First-principles data

Q: What does PBEsol ΔSCF on HSE06 geometries give for a Zn atom (bonded to 3 O at 1.84 to 1.99 Å; 4.0 Å from the defect's centre; 0.4 Å into the amorphous InGaZnO4 from the interface) at N on O's site with added H (charge +5; spin moment 1 μB; 3.7 Å into the amorphous InGaZnO4 from the interface) in a stack of amorphous Al2O3 on amorphous InGaZnO4 (remark: atoms' shifts narrowly missed their lab check; one small model of the interface; includes a wider rearrangement of the stack; an unsure alignment; atoms move off their sites)?
A: The Zn 2p binding-energy shift excluding final-state screening, vs. the same atom with no defect is 2.03 eV and the screening part of the defect-induced Zn 2p core-level shift (same atom, with vs. without the defect) is -0.22 eV.

Q: What does rev-vdW-DF2 give for an ordered monolayer of the phosphonic acid C12H27O3P (R-PO(OH)2 → RPO3H* + ½ H2, R = dodecyl) on bare (100) surface of ZrN (packing density 3.18 molecules/nm², 1 per supercell)?
A: The n(gauche) for the tail bonds is 0 per cell, the ⟨N_bonds⟩ (molecule–surface) is 2 per molecule and the mean molecule–substrate oxygen–zirconium bond distance is 2.21 Å.

Task: estimate the PBEsol + non-self-consistent spin-orbit coupling on rescaled r²SCAN geometries result for a freestanding (001) thin film (t = 2.88 nm) of Al3Hf (I4/mmm, no. 139) (D0_22, 13-layer slab with Al termination on both sides, T = 300 K, transport along [110]) (remark: not checked against measurements).
Answer: width-normalised Sharvin conductance GSh/W 14.1 G₀/nm, ballistic conductance per unit area 0.381 ×10¹⁵ S/m², bulk-normalized ballistic conductance per area 0.834 and σ/σ_bulk in the constant relaxation time approximation with τ = τ_bulk 0.633

Q: What does rev-vdW-DF2 give for a bilayer of BiTeI (Te-Bi-I from the bottom) in AbC AcB stacking (bottom-up stacking notation, uppercase anions) (remark: not checked against measurements)?
A: The energy of the valence band top measured from the vacuum level above is -6.069 eV and the conduction band minimum relative to the top vacuum level is -4.873 eV.

Q: What does rev-vdW-DF2 give for the band of the in-plane vibration of H bonded to three Ir (the higher in wavenumber of 2 such; one mode per cell) at the reacting site before the step F* + H* → HF (earlier: HF dissociates at a bond to H) on clean (111) surface of iridium (supercell cross-section 1.0 nm²) (remark: such values missed their lab check in r2SCAN+rVV10)?
A: The harmonic normal-mode frequency is 640 1/cm.

Q: What does HSE06 ΔSCF on r²SCAN+rVV10 geometries give for a Cl atom (bonded to Hf of the surface; accepting an H bond from N, accepting an H bond from O) of reacted HCl (split into Cl (on Hf) and H (on O)) on HfO2(001) (monoclinic, aminated, 3.8 bridging NH2 + 3.8 bridging OH per nm²) (surface coverage 0.95 nm⁻²) (remark: not checked against measurements; the surface is metastable, as it has a lower form; other products may be lower)?
A: The Cl 2p3/2 core-electron binding energy shift (ΔCEBE) relative to Cl bound to H in an isolated HCl molecule is -5.13 eV.

Task: estimate the HSE06 result for Be on the Zr site (BeZr) in HfZrO4 (P-1, no. 2) (ordered alloy) (remark: the host's gap may be too narrow).
Answer: (+2/+1) defect level above the top of the valence band 0.95 eV and (+2/+1) defect level below the bottom of the conduction band 4.50 eV

Q: What does PBEsol on r²SCAN geometries give for vacancy-mediated Rh diffusion in NbAl3 (I4/mmm, no. 139) (Al sublattice, paired with V_Al, rich limits at the elemental references or the onset of spontaneous vacancy formation, other compounds not considered) (remark: the same calculation in r2SCAN missed its lab check; diffusion in real samples may be far faster)?
A: The activation energy for diffusion including vacancy formation in the niobium-rich limit is 3.70 eV and the activation energy for diffusion including vacancy formation in the aluminum-rich limit is 4.26 eV.

Task: estimate the B3LYP-D4/C-PCM result for the second intermediate in the aqueous cleavage of the Si-O bond of Si(NH2)2(OH)-OSiH3 (a cluster model of silicon oxynitride) by HF with HCl (3 further explicit waters, etchant at 1 mol/L, its parts already together, associative path; at this point: adduct).
Answer: Si–O(leaving group) distance 1.652 Å, Si–F distance to the incoming group 1.688 Å and entering group–reaction centre–leaving group bond angle 94 °

Q: What does HSE06 give for Cu on the Si site (CuSi) in 3C-SiC (3C polytype, charge +1, spin 1, about C3v symmetry, nucleus: Si with 4 C at 1.88 to 1.89 Å, 3.06 Å from the atom with the most spin, mean of 3 alike) (remark: the isotropic part lacks core polarization)?
A: The isotropic part of the ²⁹Si hyperfine tensor is 9.11 MHz and the silicon-29 dipolar hyperfine coupling constant (A∥ − A_iso)/2 is 0.18 MHz.

Task: estimate the HSE06 band edges on the r²SCAN+rVV10 line-up result for a shorted capacitor of wurtzite Ga0.67Sc0.33N (0001) between N-ended HfN(111) electrodes (8 cation planes thick, ordered alloy with zigzag chains of the rarer cation, rock-salt HfN strained to fit the film, abrupt single-domain model) (remark: this method missed its lab check; an electrode reconstructed).
Answer: electron barrier Φe at the interface with negative bound polarization charge 3.14 eV, electron Schottky barrier height with polarization pointing toward the interface 1.56 eV, hole Schottky barrier height with polarization pointing away from the interface 1.10 eV and p-type Schottky barrier with polarisation pointing towards the interface 2.68 eV

Task: estimate the HISS + one-dimensional multiphonon theory with HSE06 coupling result for Se on the O site (SeO) in cubic In2O3 (total magnetic moment 0 μB for q = +6 and 1 μB for q = +5) (remark: it has rearranged away from the named sites; one charge is never the lowest (negative U); an unsure charge correction; one vibration describes it poorly; from an extrapolated curve; near or past the s-wave limit, so it only shows fast capture; such values missed their lab check badly, and real capture can be far faster).
Answer: direct nonradiative multiphonon electron capture cross section at T = 300 K, initial charge state +6 1.5e-13 cm²